Simulation summary

- gallium antimonide (F-43m), compression ∥ [111], all other σ_ij = 0: r²SCAN lowest elastic wave modulus when strained 12% in compression 17.9 GPa, lowest elastic wave modulus when strained 14% in compression 15.2 GPa